Calculated properties

1. vacuum-separated ZrO$_2$ (001) slab containing 6 cation planes and constructed from the non-centrosymmetric orthorhombic structure (space group Pca2_1), P along [001], 1×2 supercell, 2 each of OH⁻ on the (+) polar surface and H⁺ on the (−) polar surface, Zr-site doping with 2 Sc plus 1 O vacancy per 53 Å² supercell, Sc in cation layer 1 counted from the (+) surface: PBEsol on r2SCAN+rVV10 geometries (remark: not checked against measurements; includes a lasting rearrangement of the host) solution energy of Sc taking up bixbyite Sc$_2$O$_3$ and giving off monoclinic ZrO$_2$ -0.025 eV per Sc
2. 6-cation-layer rutile (P42/mnm) GeO$_2$(110) slab in vacuum, 2×1 cell, bare, 2 Sc on Ge sites and 1 O vacancy per 36 Å² cell, dopants in the middle layers: r2SCAN on r2SCAN+rVV10 geometries (remark: not checked against measurements) solution energy (taking up bixbyite Sc2O3 and giving off rutile GeO2) 1.514 eV per Sc, doping-induced change in vacuum-level offset (absolute value) 0.71 eV